First-principles data

Compound & Symmetry & Case & Theory & Remark & Result \\
\hline
BaSiSe3 & C2/m, monoclinic & point defect In_Si, 1 out of 8 & LDA & doubtful: it includes the strain energy of another functional's geometry & substitution energy 1.32 eV \\
RhTa2C & R-3m, rhombohedral & neutral point defect V_C, 28-atom host supercell & r2SCAN+SOC & - & N(E) within ~0.4 eV of E_F 0.593 states/eV per atom \\
ordered Mg0.8Cd0.2Te & R3m, rhombohedral & - & vdW-DF-C09 & - & theoretical E_g 1.76 eV \\
AlTa4S8 & F-43m, cubic & - & r2SCAN & - & formation energy -1.24 eV/atom \\
GaAl7Sb8 & P3m1 & In substituting for Al (site 3 of 7), 1 in 21 & r2SCAN & - & substitution energy 0.12 eV \\
MoAlN2 & P3m1 & (11-20) surface, 6.0 Å film & HSE06 & - & conduction band minimum below the vacuum level 3.24 eV \\
RhCuAg7 & Imm2 & - & PBEsol & - & formation energy 0.11 eV/atom \\
CuInSn & - & (101) film, about 11 Å thick ({111} on the underlying cubic axes) & HSE06 & doubtful & N(E) within ~0.2 eV of E_F 0.319 states/eV per atom \\
Pt4W & I4/m, tetragonal & (110) face, 4.4 Å thick layer & PBEsol & - & work function 5.39 eV \\
Ni3Co4 & P63/m, hexagonal & (0001) face, 5.9 Å thick layer & HSEsol & - & net magnetization 1.48 Bohr magnetons per atom \\
InK3Br4 & I4/mmm, tetragonal & (100) face, 13.1 Å thick layer & HSE06 & - & specific surface energy 0.09 J m-2 \\
Ta3SrBa3NaO12 & R-3m, rhombohedral & - & HSE06 & doubtful: the cell and its end members may not have kept one structure & alloy formation enthalpy from the Im-3m parent compounds NaBa4Ta3O12 and NaSr4Ta3O12 1.712 meV atom⁻¹ \\
Al2GaIn4As7 & R3m, rhombohedral & neutral point defect Ga_In (site 4 of 4), supercell size: 42 atoms, reference: pure elements & r2SCAN+D4 & doubtful: it includes the strain energy of another functional's geometry & E_f -0.13 eV \\
GaY3Se6 & Cmc21, orthorhombic & - & AM05 & doubtful: it includes the strain energy of another functional's geometry & formation energy -1.62 eV/atom \\
In3AgAuPtY3 & P3, trigonal & neutral point defect Y_i, supercell size: 27 atoms, reference: pure elements & LDA & doubtful: it includes the strain energy of another functional's geometry & E_f 2.36 eV \\
Zr4VN4 & I4/m & (110) surface, 9.8 Å film & rev-vdW-DF2 & - & work function 3.08 eV \\
Pd5Hf3 & P4/mmm, tetragonal & - & MACE-MPA-0 (machine-learned potential) & - & polycrystalline shear modulus in the Voigt-Reuss-Hill approximation 50.49 GPa; Hill Young's modulus E_H 136.5 GPa; stiffness matrix element C11 193.4 GPa; stiffness matrix element C12 152.5 GPa; stiffness matrix element C13 112.9 GPa; stiffness matrix element C33 242.6 GPa \\
Al5Ru & I4/mcm, tetragonal & - & SevenNet-l3i5 (machine-learned potential) & - & formation energy -0.41 eV/atom \\
USbTe & P4/nmm, tetragonal & neutral point defect Sb_Te, supercell size: 24 atoms, reference: pure elements & r2SCAN & doubtful: it includes the strain energy of another functional's geometry & E_f 1.35 eV \\
Zn2AgZr3 & P4/mmm, tetragonal & point defect Hf_Zr (13-fold site), 1 out of 12 & PBEsol & - & substitution energy 0.14 eV \\
V5S4 & I4/m, tetragonal & point defect Ru_V (7-fold site), x_Ru = 20% & optB86b-vdW & - & N(E) within ~0.4 eV of E_F 0.674 states/eV per atom \\
Co2TaB4 & Immm, orthorhombic & (001) face, 12.4 Å thick layer & HSE06 & doubtful: it includes the strain energy of another functional's geometry & specific surface energy 3.07 J m-2 \\
Al5Co4V & P4/mmm, tetragonal & - & r2SCAN & - & V/N 11.8 Å³/atom \\
Ba2Pt3Cu & R-3m & - & SevenNet-0 (machine-learned potential) & - & bulk modulus 91 GPa \\